Calculated properties

Calculations on a sheet of In5GaSe3S3 (Cm) (2 layers) with r2SCAN+D3(BJ) (remark: doubtful) yield an E_vac − E_CBM of 4.42 eV. Calculations on a (1 1 0) slab of zirconia (C2/m, #12) (9.0 Å thick layer) with DFT-PBEsol yield an E_vac − E_CBM of 2.95 eV. When ZrO2 (phase not stated) is measured, the electron affinity is 2.5 eV. With DFT-r2SCAN, we obtain for an isolated sheet of W3S4Te2 (Cm, #8) (2 monolayers) (remark: doubtful) an E_vac − E_CBM of 3.17 eV. With DFT (LDA), we obtain for a (1 0 0) slab of KGeNO (Pca2_1, #29) (5.7 Å thick layer) an E_vac − E_CBM of 2.18 eV. Calculations on a (1 0 0) slab of Cs2Rb2OAt2 (I4/mmm, #139) (8.5 Å thick layer) with DFT-r2SCAN yield an E_vac − E_CBM of 1.71 eV. Calculations on a (0 1 0) slab of zinc metatitanate (Cmc2_1, #36) (13.7 Å thick layer) with DFT-r2SCAN yield an E_vac − E_CBM of 3.73 eV. Calculations on a (0001) slab of rh-indium oxide (7.3 Å thick layer) with LAK yield an E_vac − E_CBM of 4.37 eV. When In2O3 (Ia-3) is measured, the electron affinity is 4.5 eV. With DFT-PBEsol, we obtain for a (0 1 0) slab of bismuth indium selenide BiInSe3 (Pnma, #62) (6.1 Å thick layer) an E_vac − E_CBM of 4.06 eV.